Calculated properties

compound  symmetry  case  method  remark  result
wurtzite AlN  P63mc  Re on Al's site, charge +2, 2 unpaired electrons, no free-carrier scattering, 1e20 defects/cm³, averaged over directions  PBEsol (partly with r2SCAN force constants) + T-matrix and Boltzmann transport  the same calculation in r2SCAN missed its lab check on dopants that give free carriers; the defect's scattering is probably a little low; leaves out scattering by the defect's spin or reorientation  lattice thermal conductivity at room temperature with defect scattering from force-constant changes only 179 W/m-K
alpha-Al2O3  R-3c  As on O's site, charge -1, no free-carrier scattering, 1e20 defects/cm³  HSE06 (partly with r2SCAN force constants) + T-matrix and Boltzmann transport  the same calculation in r2SCAN missed its lab check on dopants that give free carriers; the defect's scattering is probably a little low  300 K lattice thermal conductivity k⊥c 23.9 W/m-K; lattice contribution to the thermal conductivity in the c direction at room temperature 24.4 W/m-K
beta-silicon carbide  -  Ir incorporated on the C sublattice, charge +1, no free-carrier scattering  r2SCAN + T-matrix and Boltzmann transport  this method missed its lab check on dopants that give free carriers; the defect's scattering is probably a little low; rough, as it's largely extrapolated to long waves  κL at room temperature with 1 × 10²¹ defects/cm³ 41.8 W/m-K
β-silicon nitride  P6_3/m, no. 176  Zr incorporated on the Si sublattice, neutral, 1e20 defects/cm³, averaged over directions  PBEsol (partly with r2SCAN force constants) + T-matrix and Boltzmann transport  the same calculation in r2SCAN missed its lab check; may not be converged in the phonon mesh; this method makes the pure crystal's conductivity far too high  phonon thermal conductivity kph at room temperature for a Casimir length of 20 nm 15.7 W/m-K; phonon thermal conductivity kph at room temperature for a Casimir length of 100 nm 26.6 W/m-K; phonon thermal conductivity kph at room temperature for a Casimir length of 1000 nm 39.1 W/m-K